DFT results

According to r2SCAN meta-GGA, monoclinic AlNiCoSi2 (space group P2/c, #13) ((2+2) SL) has an average distance from Co to its 11 nearest neighbors of 2.457 angstrom and an average distance from Ni to its 11 nearest neighbors of 2.478 angstrom.